Calculated properties

Al₂InP₂As(100) slab (Imm2), 4.0 Å thin film | PBE0@PBE | calculated VBM–CBM gap 3.44 eV
ruthenium cobalt silicide (RuCoSi₂) (P2₁), (001) slab, 9.1 Å thin film | PBEsol | density of electronic states g(E) within roughly 0.2 eV on either side of the Fermi level 0.475 states/eV per atom
SbVSe4 (P2/m), sheet, 1 layer | PBE+D3(BJ) | cleaving energy 0.50 J m⁻²
In2SeS, Sb substituting for Se in a sheet, 25% Sb | PBE | calculated widest band gap in the vicinity of the Fermi level 0.987 eV | calculated highest occupied to lowest unoccupied eigenvalue gap 0.000 eV